## V5Ru6Pt (Immm, #71)
r2SCAN meta-GGA results
ε2 at 0.5 eV excluding the intraband (Drude) term: 87
ε2 at 0.75 eV excluding the intraband (Drude) term: 60
ε2 at 1 eV excluding the intraband (Drude) term: 54
ε2 at 1.25 eV excluding the intraband (Drude) term: 49
ε2 at 1.5 eV excluding the intraband (Drude) term: 50
ε2 at 2 eV excluding the intraband (Drude) term: 48

## MnNi6Rh5 (Immm, #71)
r2SCAN meta-GGA results
plasma energy: 5.14 eV
vF,rms: 3.82 ×10⁵ m/s
λ × ρ0: 9.10 ×10⁻¹⁶ Ω m²
lowest Drude plasma frequency: 4.91 eV
largest principal value of ωp: 5.32 eV
best-axis ρλ: 8.49 ×10⁻¹⁶ Ω m²

## Mg2CoCl6 (P-31m, #162)
r2SCAN+U+rVV10 results
minimum cobalt–chlorine bond distance d_min: 2.46 Å
minimum magnesium–chlorine bond distance d_min: 2.49 Å

## RbAc2I7 (Cmmm, #65)
r2SCAN+rVV10 results
formation enthalpy: -1.7 eV atom⁻¹